Computed values

PBEsol gives orthorhombic ordered In₀.₈Al₀.₂N (space group Imm2, orthorhombic) (remark: doubtful: the gap is so narrow that the bands may be crossed or inverted) a calculated electronic band gap of 0.05 eV.